First-principles data

Cs2CdPb4 (C2) by r2SCAN+rVV10 -> net magnetization 0.00 μB per atom
NiRuIr2 (I4/mmm) by GGA-PBEsol -> net magnetization 0.00 μB per atom
Li5Al7H4 (R-3m) by r2SCAN+rVV10 -> net magnetization 0.00 μB per atom
beta-tetraphosphorus pentasulfide by r2SCAN+rVV10 -> net magnetization 0.00 μB per atom
Sn4SbSe3 (Pm-3m) by r²SCAN -> net magnetization 0.00 μB per atom
CaMoO3F2 (Cc) by r²SCAN -> net magnetization 0.00 μB per atom
La2BiO4Cl (P4mm) by r²SCAN -> net magnetization 0.00 μB per atom
NaAlSe2 (I4/mcm) by HSE -> net magnetization 0.00 μB per atom
BaCuP (P-6m2) by r²SCAN -> net magnetization 0.00 μB per atom
YbAg3 (Pmmn) by GGA-PBE -> net magnetization 0.00 μB per atom
Th2Zr3B10 (P6/mmm) by r²SCAN -> net magnetization 0.00 μB per atom
ErBeSi (P63/mmc) by r²SCAN (remark: 4f moments left out) -> net magnetization 0.00 μB per atom
Mg2ZnAs2 (I-42d) by r2SCAN+rVV10 -> net magnetization 0.00 μB per atom
Li2MgGa2 (R-3m) by GGA-PBEsol -> net magnetization 0.00 μB per atom
LuOAt (P21/c) by r2SCAN+D4 -> net magnetization 0.00 μB per atom
Ca2AuIn (Fm-3m) by r²SCAN -> net magnetization 0.00 μB per atom